We ran r²SCAN on the (001) surface of Sr2Au in Pnnm (4.5 Å film) and found that its γ_surf is 0.56 J/m2.